AlRu2Nb (P4/mmm) / MACE-MPA-0 (machine-learned potential) (remark: without LO-TO splitting) / top zone-centre optical mode 350 cm-1
frohbergite (iron ditelluride) / r2SCAN (remark: doubtful: it includes the strain energy of another functional's geometry) / E_form -0.07 eV per atom [expt.: formation enthalpy -17.2 kcal/mol (298 K)]
gamma titanium aluminide (110), 10.0 Å film / LDA / surface formation energy 1.91 J m-2
In4As3P (P-43m), Se substituting for P, 1 in 4 / PET-OMat-S+D3(BJ) (machine-learned potential) / substitution energy E_sub -0.58 eV